Computed values

r²SCAN+rVV10 gives a neutral vacant Al site (Va(Al)) in orthorhombic ordered Ga₀.₅Al₀.₅N (space group Pna2₁) (Al-rich) a defect formation enthalpy ΔH_f of 9.63 eV.

r²SCAN+rVV10 predicts that a neutral vacant Ba site (Va(Ba)) in monoclinic SnBa₂Te₃ (space group C2/c) (Ba-rich) has a defect formation enthalpy ΔH_f of 5.77 eV.

DFT-r2SCAN predicts that a neutral vacant Se site (Va(Se)) in hexagonal Mo₃CsSe₃ (space group P6₃/m) (Se-rich) has a defect formation enthalpy ΔH_f of 3.34 eV.

r²SCAN+U gives a neutral Mn vacancy in Cs2MnF5 (space group P4/mmm) (Mn-rich) a defect formation enthalpy ΔH_f of 8.40 eV.

r²SCAN+rVV10 gives a neutral Se vacancy in CdZn4Se5 (space group I-4) (Se-rich) a defect formation enthalpy ΔH_f of 3.43 eV.

DFT-r2SCAN gives a neutral vacant Ca site (Va(Ca)) in orthorhombic Ga₂Pt₂Ca₃ (space group Pbcm) (Ca-rich) a defect formation enthalpy ΔH_f of 2.43 eV.

DFT-r2SCAN gives a neutral vacant O site (Va(O)) in monoclinic Ga₂Ca₃Ge₄O₁₄ (space group C2) (O-rich) a defect formation enthalpy ΔH_f of 3.21 eV.

DFT-r2SCAN gives a neutral vacant N site (Va(N)) in tetragonal NiLaGeN (space group P4/nmm) (N-rich) a defect formation enthalpy ΔH_f of 2.01 eV.

DFT-r2SCAN gives a neutral vacant Cu site (Va(Cu)) in tetragonal SnBeCu₂Te₄ (space group I4̄) (Cu-rich) a defect formation enthalpy ΔH_f of 0.25 eV.

DFT-r2SCAN gives a neutral vacant Ti site (Va(Ti)) in rhombohedral Ti₅Si (space group R32) (Ti-rich) a defect formation enthalpy ΔH_f of 2.02 eV.

DFT-r2SCAN predicts that a neutral vacant Ga site (Va(Ga)) in orthorhombic GaNaK₂P₂ (space group Ibam) (Ga-rich) has a defect formation enthalpy ΔH_f of 3.80 eV.

DFT-r2SCAN gives a neutral vacant Ta site (Va(Ta)) in orthorhombic TaThN₃ (space group Pnma) (Ta-rich) a defect formation enthalpy ΔH_f of 9.50 eV.

r²SCAN+rVV10 gives a neutral vacant In site (Va(In)) in rhombohedral InY₂Se (space group R3̄m) (In-rich) a defect formation enthalpy ΔH_f of 2.09 eV.

DFT-r2SCAN predicts that a neutral vacant O site (Va(O)) in orthorhombic Ta₃GdO₉ (space group Pnma) (O-rich) has a defect formation enthalpy ΔH_f of 5.41 eV.

r²SCAN+rVV10 predicts that a neutral Hg vacancy in HgGeSb2 (space group I-42d) (Hg-rich) has a defect formation enthalpy ΔH_f of 0.67 eV.

DFT-r2SCAN predicts that a neutral vacant Ta site (Va(Ta)) in monoclinic TaSr₂N₃ (space group C2/c) (Ta-rich) has a defect formation enthalpy ΔH_f of 7.12 eV.

r²SCAN+U predicts that a neutral vacant Te site (Va(Te)) in tetragonal CrFeTeO₆ (space group P4₂nm) (Te-rich) has a defect formation enthalpy ΔH_f of 8.31 eV.

DFT-r2SCAN gives a neutral vacant S site (Va(S)) in cubic Pd₃SmS₄ (space group Pm3̄n) (S-rich) a defect formation enthalpy ΔH_f of 2.41 eV.

DFT-r2SCAN predicts that a neutral vacant Rh site (Va(Rh)) in monoclinic Rh₅Cr (space group C2/m) (Rh-rich) has a defect formation enthalpy ΔH_f of 1.75 eV.

r²SCAN+rVV10 gives a neutral vacant Bi site (Va(Bi)) in tetragonal ordered In₀.₅Al₀.₅Bi (space group I4̄2d) (Bi-rich) a defect formation enthalpy ΔH_f of 2.46 eV.

r²SCAN+U gives a neutral vacant O site (Va(O)) in monoclinic Nb₄Ti₃Ba₂O₁₈ (space group P2₁/c) (O-rich) a defect formation enthalpy ΔH_f of 5.61 eV.

DFT-r2SCAN predicts that a neutral vacant Zn site (Va(Zn)) in tetragonal SnZnCs₂Te₄ (space group I4̄2m) (Zn-rich) has a defect formation enthalpy ΔH_f of 2.37 eV.

DFT-r2SCAN gives a neutral vacant Ca site (Va(Ca)) in hexagonal Zn₃Ag₂Ca (space group P6/mmm) (Ca-rich) a defect formation enthalpy ΔH_f of 2.52 eV.

r²SCAN+D4 predicts that a neutral vacant Te site (Va(Te)) in rhombohedral Ge₃Te₄ (space group R3̄m) (Te-rich) has a defect formation enthalpy ΔH_f of 0.70 eV.

r²SCAN+rVV10 predicts that a neutral I vacancy in Ba5In2I2 (space group Cmce) (I-rich) has a defect formation enthalpy ΔH_f of 3.39 eV.

DFT-r2SCAN predicts that a neutral vacant W site (Va(W)) in α-W₂PrLiO₈ (W-rich) has a defect formation enthalpy ΔH_f of 12.97 eV.

DFT-r2SCAN gives a neutral O vacancy in Cu3Ta7O19 (space group P63/m) (O-rich) a defect formation enthalpy ΔH_f of 4.60 eV.

DFT-r2SCAN predicts that a neutral vacant Ni site (Va(Ni)) in cubic Laves phase Ni₂Gd (Ni-rich) has a defect formation enthalpy ΔH_f of 2.04 eV.

r²SCAN+rVV10 predicts that a neutral vacant Se site (Va(Se)) in orthorhombic Zn₄CdTe₄Se (space group Imm2) (Se-rich) has a defect formation enthalpy ΔH_f of 3.22 eV.

r²SCAN+rVV10 gives a neutral vacant Ga site (Va(Ga)) in rhombohedral GaLaTe₂ (space group R3̄m) (Ga-rich) a defect formation enthalpy ΔH_f of -0.04 eV.

DFT-r2SCAN gives a neutral Sn vacancy in ZrSnTe4 (space group Cmc21) (Sn-rich) a defect formation enthalpy ΔH_f of 1.50 eV.

DFT (LDA) gives a neutral vacant Ca site (Va(Ca)) in orthorhombic Pd₂Ca₂Si (space group Fdd2) (Ca-rich) a defect formation enthalpy ΔH_f of 2.31 eV.